DFT results

Formula & Symmetry & System & Functional & Result \\
\hline
Lu$_2$MoO$_6$ & P321 & - & r²SCAN & density 7.84 g/cm3; energy above the convex hull of competing phases 41 meV per atom; cohesive energy E$_c$ 6.60 eV/atom \\
bismuth nickelate & Pnma & temperature: 300 & Boltzmann equation in r2SCAN+U & mean relative phonon linewidth at 300 K (r2SCAN+U) 1.8 %; relative contribution of phonon coherences to the lattice thermal conductivity at 300 K (BTE, r2SCAN+U) 14.26 % \\
Ti$_5$BeSb$_3$ & P6$_3$/mcm & nonmagnetic calculation & r2SCAN+rVV10 & atomic volume 17.0 A^3/atom \\
Zr3NbPd2N & Fd-3m & - & PBEsol & density 8.62 g/cm3; energy above the convex hull of competing phases 39 meV per atom; DOS(E$_F$) 1.11 per eV per atom \\